{"formula": "defect complex of an oxygen vacancy and an added chlorine atom near the a-Al2O3/a-InGaZnO4 heterointerface", "case": "1.2 angstroms inside the Al2O3 (amorphous) from interface 1", "xc": "HISS", "remark": "one site in one model; includes a wider rearrangement of the stack; a lower structure may be missing; not checked against measurements", "passivation reaction energy (negative if exothermic) exchanging atoms with Cl2 molecules (Fermi level at mid-gap of amorphous InGaZnO4) [eV]": 0.12, "passivation reaction energy (negative if exothermic) from HCl, releasing 1/2 H2 (Fermi level at mid-gap of amorphous InGaZnO4) [eV]": 1.14}